polar Pca2_1 Hf0.5Zr0.5O2(001) slab between the (110) faces of two molybdenum electrodes shorted together, 8 cation layers thick, ordered alloy, bcc Mo strained to match the film, abrupt single-domain model, polarization referenced to cubic fluorite, 1/2 H added per outermost cation at the top interface / TASK on r²SCAN+rVV10 geometries (remark: not checked against measurements) / ferroelectric modulation of the two-interface mean electron barrier (P↑ minus P↓) 0.30 eV
a shorted capacitor of wurtzite Al0.67Sc0.33N (0001) between Al(111) electrodes, 8 cation planes thick, ordered alloy with zigzag chains of the rarer cation, fcc Al strained to fit the film, abrupt single-domain model, with 2/3 N added for each outermost cation at its top interface / r²SCAN+rVV10 (remark: not checked against measurements; an electrode reconstructed) / ferroelectric modulation of the two-interface mean electron barrier (P↑ minus P↓) -0.05 eV / [E(P↑) − E(P↓)]/A -0.13 J m⁻² / top-electrode bias that makes the up and down polarization states degenerate, to first order 0.06 V
polar Pca2_1 Hf0.5Zr0.5O2(001) slab between the (110) faces of two tungsten electrodes shorted together, 8 cation planes thick, ordered alloy, bcc W strained to fit the film, abrupt single-domain model, polarization counted from cubic fluorite, with Y in place of all the outermost cations and 1/2 O removed for each outermost cation at its top interface / r²SCAN+rVV10 (remark: not checked against measurements) / ferroelectric modulation of the two-interface mean electron barrier (P↑ minus P↓) -1.07 eV / [E(P↑) − E(P↓)]/A -0.34 J m⁻² / top-electrode bias that makes the up and down polarization states degenerate, to first order 0.35 V
zero-bias junction of w-Al0.67Sc0.33N(0001) with Ti-terminated TiN(111) on both sides, 8 cation planes thick, ordered alloy with zigzag chains of the rarer cation, rock-salt TiN strained to fit the film, single domain, with 1/3 N added for each outermost cation at its top interface / r²SCAN+rVV10 (remark: not checked against measurements; the electrode is strained by up to 5.6%; an interface reacted; carriers spilled into the film in r2SCAN+rVV10, so barriers and fields reflect a pinned band edge, not the interface) / ferroelectric modulation of the two-interface mean electron barrier (P↑ minus P↓) 0.44 eV / top-electrode bias that makes the up and down polarization states degenerate, to first order 0.28 V
a shorted capacitor of tetragonal (P4mm) PbTiO3 (001) between Pt(001) electrodes, 17 cation planes thick, ending in TiO2, fcc Pt strained to fit the film, abrupt single-domain model, with Hf in place of all the outermost cations at its top interface / LDA on r²SCAN+rVV10 geometries (remark: not checked against measurements; a band edge may be pinned at the Fermi level) / ferroelectric modulation of the two-interface mean electron barrier (P↑ minus P↓) 0.77 eV
tetragonal PbTiO3(001) film (space group P4mm) between two short-circuited SrO-terminated SrRuO3(001) electrodes, 17 cation planes thick, ending in TiO2, cubic perovskite SrRuO3 strained to fit the film, abrupt single-domain model, with Zr in place of all the outermost cations at its top interface / RPBE on r²SCAN+rVV10 geometries (remark: not checked against measurements; sensitive to spin; a band edge is near the Fermi level in r2SCAN+rVV10, so carriers may spill into the film; carriers spilled into the film in r2SCAN+rVV10, so barriers and fields reflect a pinned band edge, not the interface) / ferroelectric modulation of the two-interface mean electron barrier (P↑ minus P↓) 0.54 eV
shorted capacitor of wurtzite Al0.67Sc0.33N (0001) on Pt(111) and under Al(111), 8 cation planes thick, ordered alloy with zigzag chains of the rarer cation, fcc Pt and fcc Al strained to fit the film, abrupt single-domain model / RPBE on r²SCAN+rVV10 geometries (remark: not checked against measurements; an electrode reconstructed) / ferroelectric modulation of the two-interface mean electron barrier (P↑ minus P↓) -0.29 eV / [E(P↑) − E(P↓)]/A 2.24 J m⁻²
shorted capacitor of wurtzite Al0.67Sc0.33N (0001) on Ti-ended TiN(111) and under Al(111), 8 cation planes thick, ordered alloy with zigzag chains of the rarer cation, rock-salt TiN and fcc Al strained to fit the film, abrupt single-domain model / r²SCAN+rVV10 (remark: not checked against measurements; the bottom electrode is strained by up to 5.6%; an electrode reconstructed) / ferroelectric modulation of the two-interface mean electron barrier (P↑ minus P↓) -0.62 eV / [E(P↑) − E(P↓)]/A -0.60 J m⁻² / top-electrode bias that makes the up and down polarization states degenerate, to first order 0.27 V